ordered In0.5Al0.5Sb (R3m), Ge_Al center, 1 in every 7 substituted / DFT (LDA) (remark: doubtful: it includes the strain energy of another functional's geometry) / substitution energy: 1.25 eV
orthorhombic CaTiO3, Y_Ca center, 1 in every 8 substituted / DFT-PBEsol / substitution energy: -1.05 eV
Ba2CuO4 (I4/mmm), Ag_Cu center, 1 in every 5 substituted / r2SCAN+rVV10 (remark: doubtful: it includes the strain energy of another functional's geometry) / substitution energy: 1.14 eV
Sn2Ge3C (P3m1), N substituting for C, 1 in 4 / LAK (remark: doubtful: it includes the strain energy of another functional's geometry) / substitution energy: -0.71 eV